Calculated properties

Compound	Case	Theory	Remark	Result
hydroxylated α-cristobalite SiO₂(101) (4.9 OH/nm², single silanols)	etch step (*O)3SiF + PF5(g) → (*O)2SiF2 + *OPF4 (PF5 breaking the Si-O back bond), A_cell = 1.63 nm²	transition-state theory on HSE06-D3(BJ)//r²SCAN+rVV10 with a ωB97M-V cluster correction	r2SCAN+rVV10 missed its lab check on barriers	log₁₀ of the barrier-crossing rate (s⁻¹ per free site) from the gas phase at 25 °C and 1 Torr -15.3; log₁₀ of the barrier-crossing rate (s⁻¹ per free site) from the gas phase at 250 °C and 1 Torr -8.8; log₁₀ of the barrier-crossing rate (s⁻¹ per free site) from the gas phase at 600 °C and 1 Torr -5.2; log₁₀ of the surface reaction rate constant k (s⁻¹) from the adsorbed state at 25 °C -8.8; log₁₀ of the surface reaction rate constant k (s⁻¹) from the adsorbed state at 250 °C -0.7; log₁₀ of the surface reaction rate constant k (s⁻¹) from the adsorbed state at 600 °C 3.7
otherwise H-covered Si(001) with a (2×1) reconstruction	reaction SiH3Cl(g) → SiH2Cl* + H* (dissociative adsorption) at the two atoms of one dimer (bare Ge and bare Ge), in-plane supercell area 2.36 nm²	transition-state theory on HSE06-D3(BJ)//r²SCAN+rVV10	r2SCAN+rVV10 missed its lab check on barriers	log10 r (r in s⁻¹ per free site), from the gas phase at 1 Torr and 400 °C 2.3; log10 r (r in s⁻¹ per free site), from the gas phase at 1 Torr and 600 °C 2.2; log10 r (r in s⁻¹ per free site), from the gas phase at 1 Torr and 800 °C 2.3; log10 r (r in s⁻¹ per free site), from the gas phase at 1 Torr and 1000 °C 2.3; log10 k (s⁻¹) for barrier crossing from the adsorbed state, 400 °C 9.5; log10 k (s⁻¹) for barrier crossing from the adsorbed state, 600 °C 10.1
dimer-reconstructed Si(100)-(2×1) surface with each dimer atom capped by one F	etch step F2(g) → F (on a further Si and a further Si) + F (on the site's own Si), with the surface's Si-Si parted (the first reaction of F2 near the Si-Ge back bond of (*Ge)2SiF2; once the site has reacted with 1 F2; Ge in place of three of the site's Si neighbours), 1.18 nm² slab cell	transition-state theory on RPBE//r²SCAN+rVV10	r2SCAN+rVV10 missed its lab check on barriers; another bond may react more easily; the saddle may be that of another motion	log10 r (r in s⁻¹ per free site) from the gas phase at 1 Torr, 25 °C -3.2; log10 r (r in s⁻¹ per free site) from the gas phase at 1 Torr, 250 °C -0.5; log10 r (r in s⁻¹ per free site) from the gas phase at 1 Torr, 600 °C 1.1